{"compound": "orthorhombic BaAsF", "space_group": "#63", "system": "(001) biaxial strain, ε = +2%", "method": "r2SCAN", "elastic strain energy [meV/atom]": 5.867, "mean in-plane stress (negative in compression) [GPa]": 1.899}